Formula  Symmetry  System  Method  Remark  Result
monoclinic C₁₀H₈Br₂Fe  No. 4  under 1 GPa  r2SCAN+D3(BJ)  -  largest Br–ligand distance in the first coordination shell 1.881 angstrom; ΔV/V_0 -7.018 %
tetragonal ZnPt₆W  No. 123  -  SevenNet-0 (machine-learned potential)  without LO-TO splitting  highest-frequency Γ mode without LO–TO splitting 145 cm^-1